Calculated properties

- AgFe2F8 (C2/m, No. 12): r²SCAN+SOC orbital moments (spins along [3 0 −1], Ag) 0.022 μB, orbital moments (spins along [3 0 −1], Fe) 0.008 μB, orbital moments (spins along [104], Ag) 0.106 μB, orbital moments (spins along [104], Fe) 0.008 μB
- La2Pt6BSb (Cm, No. 8): r²SCAN electrons per atom (filled shells, B 2p) 2.6, band centre from the Fermi level (filled shells, B 2p) -4.66 eV, electrons per atom (filled shells, Sb 5s) 1.5, band centre from the Fermi level (filled shells, Sb 5s) -10.75 eV, electrons per atom (filled shells, Sb 5p) 3.3, band centre from the Fermi level (filled shells, Sb 5p) -4.46 eV
- La6PdSb2 (P-62m): r²SCAN+rVV10 electrons per atom (filled shells, Sb 5s) 1.5, band centre from the Fermi level (filled shells, Sb 5s) -9.22 eV, electrons per atom (filled shells, Sb 5p) 3.6, band centre from the Fermi level (filled shells, Sb 5p) -2.56 eV
- Tl2HgNpCl6 (R3): r²SCAN+rVV10 hole mass (in the ab plane) 11 m_e, hole mass (along c) 2.4 m_e
- Sr3Au4Sn2 (C2/m, No. 12): r²SCAN electrons per atom (filled shells, Au 5d) 9.8, band centre from the Fermi level (filled shells, Au 5d) -4.55 eV, electrons per atom (filled shells, Sn 5s) 1.7, band centre from the Fermi level (filled shells, Sn 5s) -7.21 eV, electrons per atom (filled shells, Sn 5p) 3.4, band centre from the Fermi level (filled shells, Sn 5p) -2.43 eV
- Ta2VMo (P4/mmm, No. 123): r²SCAN net moment 0.00 μB per atom
- YZr2 (Cmcm): r²SCAN interband ε2 (3 eV) 14, interband ε2 (5 eV) 6.3
- SrNpBr6 (R-3, No. 148): r²SCAN+U energy above hull 0.0 meV/atom, density 4.56 g/cm³
- Pt2SnSe6 (C2/m, No. 12): r²SCAN+rVV10 elastic constant (C46) 5.4 GPa
- YRh2GaSi (P4/nmm, No. 129): r²SCAN energy of formation -1.05 eV per atom
- SrY3Mg4 (P4/mmm, No. 123): r²SCAN volume 29.6 Å³ per atom
- ZnNi9O10 (P-1): r²SCAN+U field gradient Vzz (Zn) -0.154 ×10²¹ V/m², field gradient's asymmetry (Zn) 0.39, quadrupole coupling size (Zn) 0.453 MHz, highest NQR line (Zn) 0.132 MHz